Computed values

Cu2Pd3 in I4/mmm
functional: r²SCAN
mass density: 10.90 g/cm³
energy of cohesion: 4.11 eV per atom
density of states at the Fermi level: 0.655 per eV per atom

AsSc2Te in P63/mmc
functional: PBEsol
mass density: 5.52 g/cm³
energy relative to the most stable decomposition products: -31 meV atom⁻¹
density of states at the Fermi level: 0.53 per eV per atom

PbRa2 in Fm-3m
functional: HSE06
mass density: 6.55 g/cm³
energy relative to the most stable decomposition products: 43 meV atom⁻¹

Bi2Mg7Sn2 in R-3m
functional: r²SCAN
mass density: 4.66 g/cm³
energy relative to the most stable decomposition products: 4 meV atom⁻¹
energy of cohesion: 2.38 eV per atom

B6GeN6Sb2Te in P3
functional: rev-vdW-DF2
mass density: 3.94 g/cm³
energy relative to the most stable decomposition products: 30 meV atom⁻¹

C3HfMoTi in R-3m
functional: PBEsol
mass density: 9.31 g/cm³
energy relative to the most stable decomposition products: 90 meV atom⁻¹
density of states at the Fermi level: 0.25 per eV per atom

C3Nb4O2 in P-3m1
functional: r²SCAN
mass density: 6.85 g/cm³
energy relative to the most stable decomposition products: 142 meV atom⁻¹
energy of cohesion: 7.25 eV per atom
density of states at the Fermi level: 0.02 per eV per atom

O8Sn3Ti in Cmmm
functional: r²SCAN
mass density: 6.31 g/cm³
energy relative to the most stable decomposition products: 26 meV atom⁻¹
energy of cohesion: 5.31 eV per atom

Ca2Tm2Cu5O10 in P21/c
functional: r²SCAN+U
mass density: 6.55 g/cm³
energy relative to the most stable decomposition products: 42 meV atom⁻¹

ScInO3 in R-3
functional: r²SCAN
mass density: 5.65 g/cm³
energy relative to the most stable decomposition products: 37 meV atom⁻¹
energy of cohesion: 5.79 eV per atom

SbSn2Te in P4/mmm
functional: rev-vdW-DF2
mass density: 6.62 g/cm³
energy relative to the most stable decomposition products: 28 meV atom⁻¹
density of states at the Fermi level: 0.55 per eV per atom

MoB2S4 in R-3m
functional: r²SCAN+rVV10
mass density: 3.75 g/cm³
energy relative to the most stable decomposition products: 13 meV atom⁻¹
energy of cohesion: 5.11 eV per atom

AsMo2Te4 in P-3m1
functional: r²SCAN+rVV10
mass density: 7.19 g/cm³
energy relative to the most stable decomposition products: 1 meV atom⁻¹
energy of cohesion: 3.84 eV per atom

Al9Be3C3N7 in R3m
functional: r²SCAN+rVV10
mass density: 3.10 g/cm³
energy relative to the most stable decomposition products: 40 meV atom⁻¹
energy of cohesion: 5.77 eV per atom

Cd15Nd4S21 in P31m
functional: r²SCAN
mass density: 4.63 g/cm³
energy relative to the most stable decomposition products: 34 meV atom⁻¹

As4Nb2O20WZr in I4
functional: r²SCAN+rVV10
mass density: 5.20 g/cm³
energy relative to the most stable decomposition products: 15 meV atom⁻¹
energy of cohesion: 5.61 eV per atom